Simulation summary

Within r²SCAN, Ca₂(O₂)F₂(110) (C2/m) (F-terminated, with Ca beneath) is found to have a specific surface energy of 0.92 J/m^2.

A randomly mixed alloy of Sn₀.₈₇₉Zr₀.₁₂₁Se₂ (P3̄m1) was studied in r2SCAN+rVV10, where its average Sn–Se bond length equals 2.71 Å and its average Zr–Se bond length equals 2.72 Å.